r2SCAN+rVV10 with PBEsol's Born charges and ε∞ predicts that rutile TiO$_2$ ((110) film strained 50% of the way to the lattice of RhO2, space group Ima2, the ideal rutile cell's axes a ≤ b, single domain at 0 K and fixed strain) (remark: this method missed its lab check; functionals disagree on how polar it is; undoped rutile TiO2 comes out much too soft) has a ΔD/(ε$_0$ ΔE) normal to the film between E = ±1 MV/cm of 273, a P(1 MV/cm) − P(0) along the film normal of 24.05 μC/cm2 and an out-of-plane energy storage density at 1 MV/cm of 8.29 J/cm³.
HSE06-D3(BJ)//r2SCAN+rVV10 gives the reaction SiH3CH3(g) → SiH2CH3* + H* (dissociative adsorption) at neighbouring atoms of two dimers in one row (bare Si and bare Si) on 2×1-reconstructed clean Si(001) (2.36 nm² supercell) (remark: not checked against measurements) a reactant adsorption energy (negative if bound) of -0.74 eV.
B2GP-PLYP-D3(BJ)//ωB97X-D3(BJ) gives the gas-phase dissociative electron attachment e⁻ + IrO2(OH)2 → IrO(OH)2 + O⁻ (remark: not checked against measurements) a thermochemical threshold E$_{th}$(0 K) of 1.89 eV.
r2SCAN+rVV10//rev-vdW-DF2 gives CCH$_2$CH$_2$CH(O)CHC on the (0001) surface of ruthenium (remark: the same calculation in rev-vdW-DF2 missed its lab check) a formation energy referenced to gas-phase CH$_4$, H$_2$O and H$_2$ of 4.91 eV.